First-principles data

When interstitial H (charge 0; as H on metal; nearest metals In at 2.0 Å, Ga at 2.1 Å, Ga at 2.7 Å, Ga at 2.7 Å and In at 2.8 Å) in a-InGaZnO4 (cooling rate 3 K/ps) is calculated with HSE (remark: not checked against measurements; a learned potential made the glass; the structure isn't a minimum in HSE06), the energy relative to the mean of the two neighbouring charge states (positive if this form is never stable, counting only the hydride at -1) is 2.45 eV.
When an O atom (of a hydroxyl; neighbours Ga at 1.93 Å (which has 4 O), Zn at 2.06 Å (4 O), In at 2.31 Å (6 O); H at 0.982 Å; 0.98 Å from the defect) at interstitial H (charge +1; as a hydroxyl; nearest metals Ga at 2.4 Å, Zn at 2.5 Å, Ga at 2.7 Å, Zn at 2.8 Å and In at 2.9 Å) in In-Ga-Zn oxide (amorphous, 1:1:2 metal atomic ratio) is calculated with HSE06 ΔSCF on r2SCAN geometries (remark: a learned potential made the glass; without the cell's charged background, about 0.2 eV higher per unit of positive charge), the core-level O 1s binding-energy shift (relative to its element's mean in the defect-free film) is 2.42 eV.